When Li₂SnO₃ (lithium metastannate) (space group No. 36) is calculated with rigid-ion Morse (force field) (remark: doubtful: it relaxed to a cell whose proportions differ from the given one's by over 8%), the cell volume per atom is 12 Å³/atom.
When ordered InSe₀.₅S₀.₅ (space group No. 1) is calculated with SevenNet-0+D3(BJ) (machine-learned potential) (remark: doubtful: it relaxed to a cell whose proportions differ from the given one's by over 8%), the cell volume per atom is 25 Å³/atom.
We ran PET-OMat-S (machine-learned potential) on RuNi2Al3 (space group P4/mmm) and found that its cell volume per atom is 13 Å³/atom.
We ran DFT-PBEsol on PdAl4Si (space group R-3m) and found that its cell volume per atom is 17 Å³/atom.
We ran DFT-PBEsol on AlPt₂Mg (space group No. 123) and found that its cell volume per atom is 15 Å³/atom.
We ran Stillinger-Weber (force field) on Zn₄CdSe₃Te₂ (space group No. 5) and found that its cell volume per atom is 26 Å³/atom.
We ran MACE-MPA-0 (machine-learned potential) on Fe4SiGe3 (space group Im-3m) and found that its cell volume per atom is 11 Å³/atom.
We ran DFT-r2SCAN on PtLuP (space group No. 187) and found that its cell volume per atom is 18 Å³/atom.